First-principles data

We ran SOGGA on the (11-20) surface of Y3Zn2Ga [P-3m1] (10.0 Å film) and found that its electronic density of states near the Fermi level (within about 0.2 eV) is 1.057 states/eV per atom.
We ran DFT (PBEsol) on a (110) slab of Fe5Sn [C2/m] (film thickness 14.2 Å) and found that its electronic density of states near the Fermi level (within about 0.2 eV) is 0.875 states/eV per atom, its spin polarization near EF is -29.91 % and its largest on-site spin moment is 2.588 μ_B.
When a (0001) slab of VIr3 [P6_3/mmc] (film thickness 8.6 Å) is calculated with r2SCAN+SOC, the electronic density of states near the Fermi level (within about 0.2 eV) is 0.819 states/eV per atom.
When a (110) slab of Mg3Pd3Ga2 [Cmcm] (film thickness 7.7 Å) is calculated with HSE12s, the electronic density of states near the Fermi level (within about 0.2 eV) is 0.340 states/eV per atom.
When a (010) slab of HfIrAl2 [Cmcm] (film thickness 19.1 Å) is calculated with r2SCAN+SOC, the electronic density of states near the Fermi level (within about 0.2 eV) is 0.328 states/eV per atom.
We ran mBEEF on a (110)-oriented slab of YNiCu (with a thickness of about 9 Å, orientation given in the ordered crystal's own axes) and found that its electronic density of states near the Fermi level (within about 0.2 eV) is 0.570 states/eV per atom.
We ran hybrid DFT (HSE06) on the (110) surface of Ag5SF4 [I4/m] (11.0 Å film) and found that its electronic density of states near the Fermi level (within about 0.2 eV) is 0.224 states/eV per atom.
We ran DFT (r2SCAN) on a (010) slab of Ti3MoCo2Si3 [Amm2] (film thickness 21.5 Å) and found that its electronic density of states near the Fermi level (within about 0.2 eV) is 0.630 states/eV per atom.
When a (100) slab of LaPd6Te2 [I4mm] (film thickness 8.2 Å) is calculated with DFT (r2SCAN), the electronic density of states near the Fermi level (within about 0.2 eV) is 0.554 states/eV per atom.
When a (100) slab of TiAl3-type VPd3 (film thickness 3.8 Å) is calculated with BLYP (remark: not the ground state), the electronic density of states near the Fermi level (within about 0.2 eV) is 1.336 states/eV per atom, the spin polarization near EF is 52.24 % and the largest on-site spin moment is 1.798 μ_B.
When a (100)-oriented slab of WCo2Ni (thickness ≈ 9 Å, indexed as {110} in the underlying tetragonal cell, Fe substituted for the outermost Co) is calculated with DFT (LDA), the electronic density of states near the Fermi level (within about 0.2 eV) is 1.337 states/eV per atom, the spin polarization near EF is -20.55 % and the largest on-site spin moment is 2.035 μ_B.
We ran DFT (PBEsol) on a (001) slab of LaCuGe2 [Cmcm] (film thickness 8.4 Å) and found that its electronic density of states near the Fermi level (within about 0.2 eV) is 0.514 states/eV per atom.